Formula & Space group & Method & Remark & Result & expt. \\
\hline
CsNbO$_3$ (cesium metaniobate) & R3m & DFT-PBEsol & - & mean electronic relative permittivity 4.953; long-wavelength refractive index (mean over directions) 2.226; birefringence (extraordinary less ordinary index) -0.190 & - \\
Mg$_4$PdAg$_2$ & R-3m & SevenNet-0 (machine-learned potential) & - & energy of formation -0.31 eV per atom & - \\
MgZn$_3$TeSe$_3$ & Pm & DFT-PBEsol & without LO-TO splitting & top optical phonon 301 cm⁻¹ & - \\
Ca$_4$Pd & Pm-3m & PET-OMat-S (machine-learned potential) & - & lowest optical phonon at the zone centre (negative if imaginary) 57.99 cm⁻¹ & - \\
B1 rubidium iodide & - & DFT-PBEsol & - & bulk modulus 11 GPa & bulk modulus 10.6 GPa (rocksalt, 293 K) \\
ZrV$_3$C$_4$ & Pmmm & DFT-HSE06 & - & calculated band gap 0.00 eV & - \\
NaCs2AsCl6 & No. 225 & DFT-r2SCAN & - & energy of formation -1.71 eV per atom & - \\
Ta$_2$Au$_2$In & I4/mmm & r²SCAN+SOC & doubtful: it includes the strain energy of another functional's geometry & energy of formation -0.02 eV per atom & - \\